Crystal & Symmetry & Functional & E_form [eV per atom] \\
\hline
PbCdSn2S4 & I4/mmm & DFT (r2SCAN) & -0.52 \\
YCr2Ge2 & I4/mmm & DFT (r2SCAN) & -0.54 \\